Simulation summary

1. BiCdO2Br (I4mm, no. 107): r²SCAN+D4 heat of formation -1.3 eV/atom
2. Sr3InP3 (Pnma, no. 62): r²SCAN+rVV10 heat of formation -1.2 eV/atom
3. Y2CuGaGe2 (Pmm2): r2SCAN meta-GGA heat of formation -0.8 eV/atom
4. Na2CdSnS4 (I-4, no. 82): r²SCAN+rVV10 heat of formation -0.9 eV/atom
5. TaNbO5 (Pnma, no. 62): r²SCAN+rVV10 heat of formation -2.9 eV/atom
6. ScCoB4 (Pbam, no. 55): r2SCAN meta-GGA heat of formation -0.7 eV/atom
7. BaMg3Hg2 (C2/m, no. 12): r2SCAN meta-GGA heat of formation -0.3 eV/atom
8. Cu3SiS4 (I-42m, no. 121): r2SCAN meta-GGA heat of formation -0.5 eV/atom
9. ordered Cd0.25Zn0.75O (P3m1, no. 156): r²SCANh heat of formation -1.5 eV/atom
10. ordered Hg0.25Cd0.75Se (P-43m, no. 215): r²SCAN+rVV10 heat of formation -0.6 eV/atom
11. Zn2Fe3CrO8 (R-3m, no. 166): r²SCAN+U heat of formation -1.8 eV/atom
12. YTaB4 (P6/mmm, no. 191), without spin polarization: r2SCAN meta-GGA heat of formation -0.8 eV/atom
13. CaCuSn (Imm2): r2SCAN meta-GGA heat of formation -0.5 eV/atom
14. AuScS2 (R-3m, no. 166): r²SCAN+rVV10 heat of formation -1.4 eV/atom
15. Y6C3Te2 (C2/m, no. 12): r²SCAN+rVV10 heat of formation -0.9 eV/atom
16. AlSiSe3 (P-31m): r²SCAN+D4 heat of formation -0.7 eV/atom
17. half-Heusler MgPtSb: r2SCAN meta-GGA heat of formation -0.8 eV/atom
18. Ti4C3 (C2/m, no. 12): r2SCAN meta-GGA heat of formation -0.8 eV/atom
19. Ga5As3Te3 (Cm, no. 8): r²SCAN+rVV10 heat of formation -0.4 eV/atom
20. AuInS2 (P63/mmc): r2SCAN meta-GGA heat of formation -0.5 eV/atom
21. Tc2Al (I4/mmm, no. 139): DFT (PBEsol) heat of formation -0.4 eV/atom
22. GeNb2O6 (C2/c, no. 15): r2SCAN meta-GGA heat of formation -2.5 eV/atom
23. Ho2Rh6B (Fm-3m): r2SCAN meta-GGA heat of formation -0.8 eV/atom
24. Ba2Sc2O5 (Pbam): r2SCAN meta-GGA heat of formation -3.4 eV/atom